Simulation summary

Ti2CoCu (Fm-3m); DFT (r2SCAN); wavelength (dip in reflectance): 570 nm; reflectance (dip in reflectance): 43 %
Sn₅PTe₄ (Imm2); r²SCAN+rVV10; wavelength (dip in reflectance): 480 nm; reflectance (dip in reflectance): 63 %
Bi₄RhNi₂ (C2/m); DFT (r2SCAN); wavelength (dip in reflectance): 460 nm; reflectance (dip in reflectance): 54 %
AlMo (Fd-3m); DFT (r2SCAN); wavelength (dip in reflectance): 520 nm; reflectance (dip in reflectance): 44 %
Ca4As2N (I4/mmm); DFT (r2SCAN); wavelength (dip in reflectance): 700 nm; reflectance (dip in reflectance): 2 %
AlPt₄Sc₃ (P4/mmm); DFT (r2SCAN); wavelength (dip in reflectance): 400 nm; reflectance (dip in reflectance): 23 %
PtTi3N2 (P63/mmc); DFT (r2SCAN); wavelength (dip in reflectance): 510 nm; reflectance (dip in reflectance): 53 %
LaY2Ir2PtZn3 (Amm2); DFT (r2SCAN); wavelength (dip in reflectance): 460 nm; reflectance (dip in reflectance): 51 %
Ir₂Ti (Cmmm); DFT (r2SCAN); wavelength (dip in reflectance): 720 nm; reflectance (dip in reflectance): 54 %
Bi₃Sc₄Ca₂O₂ (I4/mmm); DFT (r2SCAN); wavelength (dip in reflectance): 690 nm; reflectance (dip in reflectance): 24 %
GaZn₃Th (I4mm); DFT (r2SCAN); wavelength (dip in reflectance): 550 nm; reflectance (dip in reflectance): 55 %
Mg2Ge (P4/nmm); DFT (r2SCAN); wavelength (dip in reflectance): 390 nm; reflectance (dip in reflectance): 56 %
IrMnSi (P-62m); DFT (r2SCAN); wavelength (dip in reflectance): 480 nm; reflectance (dip in reflectance): 42 %
NbFeIrAl (F-43m); DFT (r2SCAN); wavelength (dip in reflectance): 740 nm; reflectance (dip in reflectance): 48 %
Ti₄CuS₈ (F-43m); DFT (r2SCAN); wavelength (dip in reflectance): 620 nm; reflectance (dip in reflectance): 32 %
AlZnPtTi (F-43m); DFT (r2SCAN); wavelength (dip in reflectance): 460 nm; reflectance (dip in reflectance): 38 %
PtRhNiTa (I-4m2); DFT (r2SCAN); wavelength (dip in reflectance): 700 nm; reflectance (dip in reflectance): 49 %
Hf₃ScMg₂N₆ (C2/m); DFT (r2SCAN); wavelength (dip in reflectance): 730 nm; reflectance (dip in reflectance): 2 %
PtLaSb (P3m1); r²SCAN+rVV10; wavelength (dip in reflectance): 620 nm; reflectance (dip in reflectance): 38 %
ZnAu₅Cu₆ (Immm); DFT (r2SCAN); wavelength (dip in reflectance): 390 nm; reflectance (dip in reflectance): 43 %
Al₃W₂V₄C₃ (C2/c); DFT (r2SCAN); wavelength (dip in reflectance): 560 nm; reflectance (dip in reflectance): 39 %
MgPd2Sn (Fm-3m); DFT (r2SCAN); wavelength (dip in reflectance): 520 nm; reflectance (dip in reflectance): 14 %
NiAs-type AlP; DFT (r2SCAN); wavelength (dip in reflectance): 400 nm; reflectance (dip in reflectance): 42 %
C (P63/mmc); r²SCAN+rVV10; wavelength (dip in reflectance): 460 nm; reflectance (dip in reflectance): 23 %